Computed values

Calculations on ZrTiPd₂Si₂ (zirconium titanium palladium silicide) (space group I-4) with PBEsol yield a formation energy per atom of -0.3 eV atom⁻¹.
Calculations on TiTe₃Se (space group Ama2) (at the lattice parameters of HfTe₃Se) with PBEsol yield a calculated energy band gap of 0.0 eV.
Calculations on Al₂ZnGeO₆ (space group P-3m1) (at the lattice parameters of ZnGa₂GeO₆) with r2SCAN+D3(BJ) yield a calculated energy band gap of 0.0 eV.
Calculations on intermetallic IrPt₁₂Ga₃ (space group P4/mmm) with SevenNet-0 (machine-learned potential) yield a min. optical phonon freq. at Γ (imag. as negative) of 22.76 cm^-1.
With r2SCAN, we obtain for B₃AlN₂As₂ (space group Pm) an average volume per atom of 11 Å³/atom.
Calculations on MgZnSn₂O₆ (magnesium zinc tin oxide) (space group R3) (at the lattice parameters of ZnCdSn₂O₆) with LDA yield a calculated energy band gap of 1.2 eV.
Calculations on NbW7 (space group P4/mmm) with OFR2 yield a density of states N(E) averaged over approximately E_F ± 0.2 eV of 0.368 states/eV per atom.
Calculations on SrCdGe2As4 (space group P1) with PET-OMat-S (machine-learned potential) yield a formation energy per atom of -0.3 eV atom⁻¹.
Calculations on FeCo3Si2 (space group C2/m) (at 7.5 GPa) with HSE12s yield a density of states N(E) averaged over approximately E_F ± 0.2 eV of 0.088 states/eV per atom, an electron spin polarization in an energy window around E_F of 97.33 % and a largest local spin magnetic moment μ_spin of 3.414 μ_B.
With r2SCAN, we obtain for LuNbSe₄ (lutetium niobium selenide) (space group C2/c) a d_min(Se–first shell) of 2.440 angstrom and a largest Se–ligand distance in the first coordination shell of 2.972 angstrom.
Calculations on intermetallic MoFeCo₄Al₂ (space group R-3m) with PBEsol (remark: doubtful: two programs disagree under PBEsol) yield an electron spin polarization in an energy window around E_F of 23.78 %.
With r2SCAN, we obtain for Ba₂ScBiN₆ (barium scandium bismuth nitride) (space group P4/mmm) (uniaxially strained by +1.6% along [110]) a density of states N(E) averaged over approximately E_F ± 0.2 eV of 1.055 states/eV per atom, an elastic strain energy of 0.581 meV/atom and a uniaxial normal stress (compression negative) of 0.861 GPa.
Calculations on filled skutterudite Os₄LaAs₁₂ (uniaxially strained by -0.8% along [111]) with r2SCAN yield a density of states N(E) averaged over approximately E_F ± 0.4 eV of 0.575 states/eV per atom, an elastic strain energy of 0.763 meV/atom and a uniaxial normal stress (compression negative) of -1.674 GPa.
Calculations on Sr₆TaO₈ (strontium tantalum oxide) (space group Fm-3m) with SevenNet-l3i5 (machine-learned potential) yield an average volume per atom of 18 Å³/atom.
With vdW-DF2, we obtain for SnGeSe₄ (space group P-42c) a median of the energy distribution of optical transitions of 4.036 eV.
Calculations on BaSnCuSe₃ (barium tin copper selenide) (space group P2₁/m) ((010) in-plane biaxial strain of -1%) with r2SCAN yield an average volume per atom of 27 Å³/atom.
With SevenNet-l3i5 (machine-learned potential), we obtain for intermetallic Mn₄Fe₂PbGa (space group P-4m2) (remark: not the ground state; doubtful: it relaxed to a cell whose proportions differ from the given one's by over 8%; without LO-TO splitting) a top zone-centre optical mode of 267 cm^-1.
Calculations on SnHfS₂Se₂ (space group Cm) with optB88-vdW (remark: without LO-TO splitting) yield a top zone-centre optical mode of 308 cm^-1.
With MACE-MPA-0 (machine-learned potential), we obtain for intermetallic TaMnPd₆ (space group P4/mmm) a polycrystalline shear modulus in the Voigt-Reuss-Hill approximation of 87.22 GPa, a modulus of elasticity (Hill average) of 226.8 GPa, an elastic modulus C11 of 318.5 GPa, an elastic modulus C12 of 101.5 GPa, an elastic modulus C13 of 146.8 GPa and an elastic modulus C33 of 276.9 GPa.
With r2SCAN, we obtain for intermetallic Co₂Pt (space group Cmcm) (parallel spin alignment) a largest local spin magnetic moment μ_spin of 2.084 μ_B.
Calculations on magnesium (space group I4/mmm) with r2SCAN+rVV10 yield an elastic modulus C44 of 36.05 GPa.
Calculations on PbH₄O₂Br₂ (space group C2/m) with MACE-MPA-0 (machine-learned potential) (remark: doubtful: it relaxed to a cell whose proportions differ from the given one's by over 8%; without LO-TO splitting) yield a top zone-centre optical mode of 3493 cm^-1.
With WC, we obtain for AlGaPAs (space group Pmm2) a calculated smallest valence-to-conduction band gap at the same k-point of 1.300 eV.
With r2SCAN+D3(BJ), we obtain for Re₂Mo₂S₅TeSe₂ (space group Pm) (uniaxially strained by +1.5% along [100]) an average volume per atom of 19 Å³/atom.